Computed values

## KBiMo2O8 (space group P-3m1)
r2SCAN results
volume: 19.4 Å³ per atom

## V2Mo intermetallic (space group C2/m, No. 12)
r2SCAN results
volume: 14.0 Å³ per atom

## samarium europium copper sulfide SmEuCuS3 (space group Pnma, No. 62)
r2SCAN results
volume: 21.9 Å³ per atom

## Cs3As2Br6Cl3 (space group P-3m1, No. 164)
r²SCAN+rVV10 results
volume: 31.9 Å³ per atom

## CuZn4(TeO3)4Cl2 (space group P-1, No. 2)
r²SCAN+U results
volume: 16.3 Å³ per atom

## Sc2Ir3In intermetallic (space group P-3m1, No. 164)
r2SCAN results
volume: 16.5 Å³ per atom

## BaWS4 (space group P21/c)
r²SCAN+rVV10 results
volume: 28.1 Å³ per atom

## lanthanum hafnium nitride La3HfN4 (space group Pmn2_1, No. 31)
r2SCAN results
volume: 19.8 Å³ per atom

## AgAu4Al (space group Cmmm)
r2SCAN results
volume: 18.0 Å³ per atom

## neptunium ruthenium rhodium boride NpRu2RhB2 (space group Cmmm, No. 65)
r2SCAN results
volume: 13.1 Å³ per atom

## holmium platinum germanide Ho2Pt9Ge3 (space group C2/c, No. 15)
r2SCAN results
volume: 16.6 Å³ per atom

## potassium lithium gadolinium chloride K2LiGdCl6 (space group Fm-3m, No. 225)
r²SCAN+rVV10 results
volume: 26.8 Å³ per atom